{"compound": "Ti(C₂H₄)Br₃/Al₃Ti(110) (Al-terminated)", "method": "rev-vdW-DF2", "minimum adsorbate–surface Ti–Al distance [angstrom]": 2.73, "nearest-neighbor distance from adsorbate Ti to surface Ti [angstrom]": 2.77, "minimum adsorbate–surface Br–Al distance [angstrom]": 2.50, "minimum adsorbate–surface C–Al distance [angstrom]": 2.05, "maximum Ti-Br bond length within the adsorbate [angstrom]": 2.67, "Ti-C bond length of the adsorbed species [angstrom]": 2.37}